We ran PBEsol on SiGe5C6 in P31m and found that its calculated density is 5.521 g/cm3, its average nearest-neighbor distance is 1.936 Å, its cell length a is 5.532 Å, its cell length c is 5.257 Å, its Si–neighbour distance averaged over the 4 closest atoms is 1.893 Å and its Ge–neighbour distance averaged over the 4 closest atoms is 1.975 Å.